Calculated properties

[r2SCAN+U] Fe₂O(PO₄) (C2/c): theoretical density = 4.11 g/cm^3, ΔE vs. competing phases = 2 meV atom⁻¹; vs measured: Fe2O(PO4) (Pnma): density = 4.18 g/cm³ (single crystal, direct density measurement)
[r2SCAN] Ba₂GaGeN (P2₁/m): theoretical density = 5.29 g/cm^3, ΔE vs. competing phases = -46 meV atom⁻¹, E_coh = 3.87 eV per atom
[r2SCAN] Zr₃CN₂ (P3̄m1): theoretical density = 7.00 g/cm^3, ΔE vs. competing phases = 14 meV atom⁻¹, E_coh = 7.37 eV per atom, total DOS at the Fermi energy = 0.30 per eV per atom
[r2SCANh] Cu8In7AlSe8S8 (C2): theoretical density = 5.16 g/cm^3, ΔE vs. competing phases = 16 meV atom⁻¹
[r2SCAN] Sc3AuN (Imma): theoretical density = 6.82 g/cm^3, ΔE vs. competing phases = -31 meV atom⁻¹, E_coh = 5.39 eV per atom, total DOS at the Fermi energy = 0.73 per eV per atom
[r2SCAN] spinel Y2CdS4 (Fd-3m): theoretical density = 3.91 g/cm^3, ΔE vs. competing phases = -2 meV atom⁻¹, E_coh = 4.97 eV per atom; vs measured: density = 3.94 g/cm³ (spinel, calculated from X-ray cell)
[r2SCAN] HfNbN2 (P4/mmm): theoretical density = 11.13 g/cm^3, ΔE vs. competing phases = 131 meV atom⁻¹, E_coh = 7.09 eV per atom, total DOS at the Fermi energy = 0.43 per eV per atom
[r2SCAN] Mg₂B (P3̄m1): theoretical density = 2.09 g/cm^3, ΔE vs. competing phases = 21 meV atom⁻¹, E_coh = 3.27 eV per atom, total DOS at the Fermi energy = 0.26 per eV per atom
[r2SCAN] CsDyMo2O8 (P2/c): theoretical density = 5.27 g/cm^3, ΔE vs. competing phases = -44 meV atom⁻¹
[r2SCAN+U+rVV10] alpha-MnMoO₄ (C2/m): theoretical density = 4.19 g/cm^3, ΔE vs. competing phases = 48 meV atom⁻¹; vs measured: density = 4.05 g/cm³ (monoclinic, 298 K)
[r2SCANh] Ba7Cu16CrO16 (I-42m): theoretical density = 6.02 g/cm^3, ΔE vs. competing phases = 99 meV atom⁻¹
[r2SCAN] B2 IrAl (Pm-3m): theoretical density = 13.58 g/cm^3, ΔE vs. competing phases = -130 meV atom⁻¹, E_coh = 6.39 eV per atom, total DOS at the Fermi energy = 0.18 per eV per atom; vs measured: density = 13.709 g/cm³ (X-ray)
[r2SCAN+rVV10] ZrTaTe₄ (P3̄m1): theoretical density = 7.47 g/cm^3, ΔE vs. competing phases = 43 meV atom⁻¹, E_coh = 4.71 eV per atom, total DOS at the Fermi energy = 0.57 per eV per atom
[r2SCAN] Pb₁₆Zn₄Ti₄Nb₇AsO₄₈ (Cm): theoretical density = 8.05 g/cm^3, ΔE vs. competing phases = 46 meV atom⁻¹, E_coh = 5.29 eV per atom
[HSE06] Cd₃GaO₄ (Pmn2₁): theoretical density = 6.44 g/cm^3, ΔE vs. competing phases = 37 meV atom⁻¹
[r2SCAN+rVV10] natisite-type Li₂TiSiO₅: theoretical density = 3.14 g/cm^3, ΔE vs. competing phases = -15 meV atom⁻¹, E_coh = 6.01 eV per atom